Simulation summary

HSE run on zinc hafnium nitride (ZnHfN₂) (P3m1, trigonal), (112̄0) slab, ZnHfN₂ termination above ZnHfN₂, from the bulk band edges finished: electron affinity = 1.3 eV
r²SCAN run on Mg₀.₅Ca₀.₅CN₂ (R3̄m, rhombohedral), chemically disordered alloy finished: volume = 13 Å³ per atom
HSE run on intermetallic Ba₃CaSn₂(110) slab (Ibam, orthorhombic), Sn termination above Ba, from the bulk band edges finished: electron affinity = 2.4 eV
r2SCAN+rVV10 with HSE06 band edges run on scandium(III) telluride (Sc₂Te₃) (Fddd, orthorhombic), Mg_Sc defect, Wyckoff site 16g, x = 0.12, y = 0.12, z = 0.37, growth conditions minimizing the defect's E_form finished: formation energy with Fermi level in mid gap = 0.17 eV